Simulation summary

## orthorhombic Na-Cd compound Na13Cd3(010) (Amm2)
r2SCAN+rVV10 results
surface energy σ: 0.32 J/m2

## orthorhombic AgInSnS4 (silver indium tin sulfide) (Imma), (103) slab
r2SCAN results
remark: may be polar
surface energy σ: 0.61 J/m2

## hexagonal Y-Pd-Al compound YPd2Al3(10-10) (P6/mmm)
r2SCAN results
surface energy σ: 1.49 J/m2

## cubic Zr3HgO (zirconium mercury oxide) (Pm-3m), (111) slab
r2SCAN+rVV10 results
surface energy σ: 1.71 J/m2

## Mg2GaSbN4 (Pc), (010) surface
r2SCAN+rVV10 results
surface energy σ: 1.59 J/m2

## monoclinic ScHf5N5 (scandium hafnium nitride) (C2/m), (101) slab
r2SCAN results
surface energy σ: 1.73 J/m2

## Sc4CS2 (Cmmm), (130) surface
r2SCAN results
surface energy σ: 1.26 J/m2

## rhombohedral sodium tantalum oxide(01-12) (R-3c)
r2SCAN results
surface energy σ: 1.27 J/m2

## Bi2AsSe (R-3m), (0001) surface
r2SCAN+rVV10 results
surface energy σ: 0.29 J/m2

## La3Mg4Si4 (Immm), (107) surface
r2SCAN results
surface energy σ: 0.91 J/m2

## tetragonal Lu-Mn-Al compound LuMn4Al8(111) (I4/mmm)
r2SCAN results
surface energy σ: 1.62 J/m2

## monoclinic AgPtO2 (silver platinum oxide) (P2/m), (20-1) slab
r2SCAN results
remark: perhaps lowered by a distortion
surface energy σ: 0.88 J/m2